Within r2SCAN, Ge_Si substitutional defect at the Si(110)/C49-TiSi$_2$(021) interface (1.19×10¹⁴ per cm²) (remark: the contact is strongly strained; an idealized interface; this method failed its lab check) is found to have an E(Si site, interior of Si) − E(main interface site) of 0.15 eV, an E(Si site, 5th atomic layer of Si) − E(main interface site) of 0.15 eV, a substitutional impurity energy in the third atomic plane of silicon, referenced to the principal interface site of 0.12 eV, an energy at the substitutional site in the second Si atomic layer relative to the main interface site of 0.09 eV, a substitutional impurity energy in the first atomic plane of silicon, referenced to the principal interfacial site of 0.00 eV and a site energy of the impurity at a bulk Si lattice site in C49-TiSi$_2$ with respect to the main interface site of 0.38 eV.
O as an interstitial at the interface of Ge on Si(111) (1.95×10¹⁴ per cm²) was studied in HSE06, where its relative energy of an interstitial in bulk silicon (main interface site as zero) equals 0.01 eV, its E(interstitial at interface) − E(main interface site) equals 0.00 eV and its relative energy of an interstitial in bulk germanium (main interface site as zero) equals 1.38 eV.
Within HSE06, interfacial arsenic impurity on silicon lattice sites, NiSi(101) on Si(111) (1.95×10¹⁴ per cm²) (remark: a lone dopant may differ; an idealized interface; the same calculation in r2SCAN failed its lab check) is found to have an E(Si site, interior of Si) − E(main interface site) of 1.08 eV, a substitutional impurity energy in the third atomic plane of silicon, referenced to the principal interface site of 0.84 eV, a relative energy when substituting for Si in the first NiSi atomic layer (main interface site = 0) of 0.00 eV and an energy for Si-site substitution in the NiSi interior with respect to the main interfacial site of 1.09 eV.
Within HSE06, selenium occupying the arsenic site at the boundary between the AlAs layer and the underlying GaAs(001) (1.56×10¹⁴ per cm²) is found to have an energy for As-site substitution in the GaAs interior with respect to the main interfacial site of 0.10 eV, a relative energy when substituting for As in the first GaAs atomic layer (main interface site = 0) of 0.04 eV, an energy for As-site substitution in the second AlAs atomic layer with respect to the main interfacial site of 0.00 eV and an energy for As-site substitution in the AlAs interior with respect to the main interfacial site of -0.05 eV.
Within r2SCAN, Sb in place of Si at the interface of CoSi2(001) on Si(001), with half a plane of Co (1.69×10¹⁴ per cm²) (remark: the contact is strongly strained; an idealized interface; this method failed its lab check) is found to have an energy for Si-site substitution in the CoSi$_2$ interior with respect to the main interfacial site of 1.31 eV.
Within HSE06, interfacial bismuth impurity on silicon lattice sites, NiSi(212) on Si(001) (1.69×10¹⁴ per cm²) (remark: the contact is strongly strained; a lone dopant may differ; an idealized interface; the same calculation in r2SCAN failed its lab check) is found to have an E(Si site, interior of Si) − E(main interface site) of 1.12 eV, a substitutional impurity energy in the third atomic plane of silicon, referenced to the principal interface site of 0.32 eV, an energy at the substitutional site in the second Si atomic layer relative to the main interface site of 0.15 eV, a substitutional impurity energy in the first atomic plane of silicon, referenced to the principal interfacial site of 0.00 eV and an energy for Si-site substitution in the NiSi interior with respect to the main interfacial site of 1.65 eV.
Y in place of Ni at the interface of NiSi0.5Ge0.5(010) on Si0.5Ge0.5(001) (1.62×10¹⁴ per cm²) was studied in r2SCAN (remark: another sort of site lies lower; a lone dopant may differ; an idealized interface; this method failed its lab check), where its energy for Ge-site substitution in the Si$_{0.5}$Ge$_{0.5}$ interior with respect to the main interfacial site equals 2.37 eV, its energy for Ge-site substitution in the second NiSi$_{0.5}$Ge$_{0.5}$ atomic layer with respect to the main interfacial site equals -0.60 eV, its energy for Ni-site substitution in the second NiSi$_{0.5}$Ge$_{0.5}$ atomic layer with respect to the main interfacial site equals 0.00 eV, its energy for Ni-site substitution in the NiSi$_{0.5}$Ge$_{0.5}$ interior with respect to the main interfacial site equals 1.89 eV and its energy for Ge-site substitution in the NiSi$_{0.5}$Ge$_{0.5}$ interior with respect to the main interfacial site equals 0.30 eV.
Within HSE06, the Li interstitial at the interface between the Si layer and the underlying Si$_{0.75}$Ge$_{0.25}$(001) (1.66×10¹⁴ per cm²) (remark: the alloy is an ordered stand-in) is found to have an interstitial site energy in the bulk-like region of Si$_{0.75}$Ge$_{0.25}$, referenced to the main interfacial site of -0.01 eV, an E(interstitial at interface) − E(main interface site) of 0.00 eV and a relative energy of an interstitial in bulk silicon (main interface site as zero) of 0.06 eV.